[r²SCAN+D3(BJ)-ATM] Ca3Pd2In3Ge(10-10) surface [P-62m, no. 189], 19.7 Å film: density of states within about 0.2 eV of the Fermi level = 0.327 states/eV per atom
[DFT-LDA] TbAgTe2(100) surface [P-421m, no. 113], 3.5 Å film (remark: not the ground state; doubtful: it includes the strain energy of another functional's geometry): surface energy = 0.78 J/m2
[HSE06 hybrid DFT] Sc2S2Te [Immm], (010) surface, 12.6 Å film: electron affinity = 3.90 eV
[r²SCAN-L] cubic perovskite BaMoO3, K replacing Ba (KBa), 1 in 8 (remark: doubtful): density of states within about 0.4 eV of the Fermi level = 0.386 states/eV per atom
[DFT (PBEsol)] dittmarite-type KH2NiPO5(100) surface, 11.0 Å film: largest spin moment on one atom = 1.607 μB
[PET-OMat-S (machine-learned potential)] Sc3As2S [C2/c, no. 15]: bulk modulus = 87 GPa
[SevenNet-l3i5 (machine-learned potential)] RbK2NbO4 [I-42m, no. 121]: volume = 23.0 Å³/atom
[r2SCAN meta-GGA] TaCo2Ni [P4/mmm, no. 123], neutral Ni vacancy (VNi), 32-atom cell: density of states within about 0.4 eV of the Fermi level = 0.423 states/eV per atom, spin polarisation near the Fermi level = -62.45 %, net spin moment of the cell = 6.864 μB, largest spin moment on one atom = 0.671 μB